With PBEsol, we obtain for a cluster of 2 Mo atoms on the bare monoclinic ZrO2(-111) surface (most stable structure located, not reacted with the substrate) (remark: the same calculation in r2SCAN+rVV10 missed its lab check) an energy per atom relative to the bulk metal of 3.31 eV and a binding energy per atom against free atoms (positive if bound) of 3.80 eV. With rev-vdW-DF2, we obtain for adsorbed Nb cluster of size n = 6 on an isolated MoS2 monolayer with a 1/16 fraction of S vacancies in its top S plane (most stable structure located, not reacted with the substrate) (remark: the same calculation in r2SCAN+rVV10 missed its lab check; rests on an intact structure that is metastable against reacting with the surface) an energy per atom relative to the bulk metal of 1.72 eV. With rev-vdW-DF2, we obtain for a 4-atom Ti cluster on bare monoclinic HfO2(-111) (lowest form found, unreacted with the surface) (remark: the same calculation in r2SCAN+rVV10 missed its lab check) an energy per atom relative to the bulk metal of 1.30 eV and a binding energy per atom against free atoms (positive if bound) of 4.08 eV. With PBEsol, we obtain for a cluster of 4 tantalum atoms on a silanized, (101)-oriented α-cristobalite SiO2 substrate with 2.4 trimethylsilyloxy and 2.4 OH groups per square nanometre (most stable structure located, not reacted with the substrate) (remark: the same calculation in r2SCAN+rVV10 missed its lab check; may include a change of the surface itself; an atom lies within the surface; rests on an intact structure that is metastable against reacting with the surface; the flat form isn't level) an energy per atom relative to the bulk metal of 3.74 eV and a binding energy per atom against free atoms (positive if bound) of 5.19 eV. Calculations on Pd6/Pt(111) (most stable structure located, not reacted with the substrate) with r2SCAN+rVV10 (remark: this method missed its lab check; the program warned about an electronic state; this method wrongly makes the bulk metal magnetic) yield an energy per atom relative to the bulk metal of 0.40 eV. With RPBE, we obtain for Pd_3 cluster on TiN(111) with O at 100% of the next-layer N sites (most stable structure located, not reacted with the substrate) (remark: the same calculation in r2SCAN+rVV10 missed its lab check; this method wrongly makes the bulk metal magnetic; an idealized termination) an energy per atom relative to the bulk metal of 1.83 eV. With rev-vdW-DF2, we obtain for a 5-atom Re cluster on CH3-terminated Si(111), with one CH3 per top-layer Si atom (most stable structure located, not reacted with the substrate) (remark: the same calculation in r2SCAN+rVV10 missed its lab check) an energy per atom relative to the bulk metal of 4.15 eV and a binding energy per atom against free atoms (positive if bound) of 3.93 eV.